DFT results

Ba2In5Ga3 in P-4m2, no. 115 by TM (remark: doubtful: it includes the strain energy of another functional's geometry) => ΔHf -0.4 eV per atom